DFT results

1. GeSiO4 (P-421m): PBEsol direction-averaged hole mass mh (harmonic mean) 1.277 m_0
2. ordered Mg0.75Hg0.25S (P-43m, #215): r2SCAN-L direction-averaged hole mass mh (harmonic mean) 0.606 m_0